Calculated properties

Q: What does r2SCAN+rVV10 give for tetragonal SrMoO4 (112) deposited on CdSb-type ZnAs (100)?
A: The W_sep is 0.511 J/m2, the shortest nearest-neighbour distance across the interface is 2.09 Å and the interface dipole barrier is -1.12 eV.

Task: estimate the r2SCAN+rVV10 result for α-Pt2Si (101) deposited on rock-salt CdO (100), coincidence cell 2 (remark: this method failed a lab check: work of separation).
Answer: W_sep 1.42 J/m2

Q: What does r2SCAN+rVV10 give for cubic SrTiO3 (100) deposited on hexagonal MoS2 (0001)?
A: The W_sep is 0.514 J/m2, the shortest nearest-neighbour distance across the interface is 2.85 Å and the interface dipole barrier is 0.239 eV.

Q: What does r2SCAN+rVV10 give for hexagonal BN (0001) deposited on cubic PbS (100)?
A: The W_sep is 0.371 J/m2, the shortest nearest-neighbour distance across the interface is 3.45 Å and the interface dipole barrier is -0.249 eV.

Task: estimate the r2SCAN+rVV10 result for tetragonal TaTe4 (100) deposited on monoclinic HfO2 (11-1) (remark: this method failed a lab check: work of separation).
Answer: W_sep 0.445 J/m2

Q: What does r2SCAN+rVV10 give for hexagonal ZnO (11-20) deposited on tetragonal SnO (001)?
A: The W_sep is 0.759 J/m2, the shortest nearest-neighbour distance across the interface is 2.74 Å and the interface dipole barrier is 1.16 eV.

Q: What does r2SCAN+rVV10 give for SiO2 (101) (P41212) deposited on tetragonal AgGaS2 (110)?
A: The W_sep is 1.75 J/m2, the shortest nearest-neighbour distance across the interface is 1.82 Å and the interface dipole barrier is 1.78 eV.

Q: What does r2SCAN+rVV10 give for hexagonal Nb3Te4 (11-20) deposited on monoclinic V2O5 (001) (remark: this method failed a lab check: work of separation)?
A: The W_sep is 1.07 J/m2.

Q: What does r2SCAN+rVV10 give for TiO2 (101) (P42/mnm) deposited on orthorhombic SnS (100), coincidence cell 2?
A: The W_sep is 0.356 J/m2, the shortest nearest-neighbour distance across the interface is 2.75 Å and the interface dipole barrier is 0.115 eV.

Task: estimate the r2SCAN+rVV10 result for cubic C (100) deposited on trigonal CaMg2N2 (0001).
Answer: W_sep 1.41 J/m2 and shortest nearest-neighbour distance across the interface 2.19 Å

Task: estimate the r2SCAN+rVV10 result for tetragonal BaTiO3 (110) deposited on monoclinic BiScO3 (010).
Answer: W_sep 1.96 J/m2 and shortest nearest-neighbour distance across the interface 1.94 Å

Q: What does r2SCAN+rVV10 give for Fm-3m TiN(100) on Ibam SiSe2(010) (remark: this method failed a lab check: work of separation)?
A: The W_sep is 0.501 J/m2.